Simulation summary

| Crystal | System | Method | Remark | Number of free electrons donated by each dopant atom |
|---|---|---|---|---|
| hexagonal ZnO (P63mc) with Hf substituting for 6.25% of the Zn atoms (2.6×10²¹ cm⁻³) | periodic array of neutral dopants, at the undoped r2SCAN lattice, site symmetry 3m, no spin-orbit coupling | LAK on r2SCAN geometries | not checked against measurements; another form is close in energy, and other methods may prefer it | 2 |